crystal	system	theory	remark	net growth per cycle of ruthenium at a deposition temperature of 100 °C [atoms/nm²]	net growth per cycle of ruthenium at a deposition temperature of 200 °C [atoms/nm²]	net growth per cycle of ruthenium at a deposition temperature of 300 °C [atoms/nm²]	net growth per cycle of ruthenium at a deposition temperature of 400 °C [atoms/nm²]
thermal (plasma-free) ALD of Ru on Ru(0001), Ru(CO)5 + (CH3)3CNH2 chemistry	doses: 10 Pa for 2 s then 100 Pa for 10 s, with 5 s purges	a mean-field microkinetic model on RPBE//rev-vdW-DF2 (worse than guessing on published processes)	this model missed its lab check; the model has no sink for the precursor's carbon, so any that stays limits growth; unlimited, CVD-like growth from an endless supply of gas, with solid C favoured	770	130000	140000	130000